At the LDA level, Y3Pd2Zn4 (C2/m) shows a density of states N(E) averaged over approximately EF ± 0.2 eV of 0.688 states/eV per atom.

According to LDA, LaY₂B₆ (R3̄m, rhombohedral) has a density of states N(E) averaged over approximately EF ± 0.2 eV of 0.441 states/eV per atom.